Computed values

formula; space group; theory; computed bandgap energy [eV]
KLaHf2O6; Pmm2, No. 25; DFT (PBEsol); 3.48
HfNb2TiSi8; Amm2; DFT (PBEsol); 0.00